Simulation summary

We ran DFT (PBEsol) on AlVO3 [C2/m] (remark: doubtful: the cell and its end members may not have kept one structure) and found that its energy relative to the composition-weighted average of Al2O3 and V2O3 in their C2/m forms is 85.61 meV per atom.